Formula, Space group, Case, Functional, Result
Al5Co2, "P63/mmc, no. 194", "Ge substituting for Al (GeAl) (next to 10 Al and 3 Co), 1 of 20 replaced", vdW-DF-cx, mean density of states in a window of roughly ±0.4 eV centred on EF 0.289 states/eV per atom
AlMo2Ti, "F-43m, no. 216", "Ni substituting for Al (NiAl), 1 of 16 replaced", r2SCAN+rVV10, mean density of states in a window of roughly ±0.4 eV centred on EF 0.776 states/eV per atom
CoFe2, "P-3m1, no. 164", "Ga substituting for Co (GaCo), 1 of 9 replaced", r2SCAN meta-GGA, mean density of states in a window of roughly ±0.4 eV centred on EF 0.486 states/eV per atom; degree of spin polarisation around EF -40.99 %; net spin magnetic moment per cell 63.05 μB; maximum local spin moment 2.859 μB
Al2Hf5N3, "R-3m, no. 166", "neutral N vacancy (VN) (site 1 of 2), supercell of 40 atoms", r2SCAN+SOC, mean density of states in a window of roughly ±0.4 eV centred on EF 0.407 states/eV per atom
Ir2Ti2Ca, "I4/mmm, no. 139", -, OFR2, mean density of states in a window of roughly ±0.4 eV centred on EF 0.723 states/eV per atom
Al7Ti, "P2/m, no. 10", "neutral N in an interstitial position (N_i), supercell of 32 atoms", HISS, mean density of states in a window of roughly ±0.4 eV centred on EF 0.350 states/eV per atom
SrMg6Al2, P4/mmm, "K substituting for Sr, 1 in 4", HSE06 hybrid DFT, mean density of states in a window of roughly ±0.4 eV centred on EF 0.347 states/eV per atom
Nb3Ti4N7, "C2/m, no. 12", "neutral N vacancy (VN) (site 4 of 4), supercell of 42 atoms", r2SCAN meta-GGA, mean density of states in a window of roughly ±0.4 eV centred on EF 0.377 states/eV per atom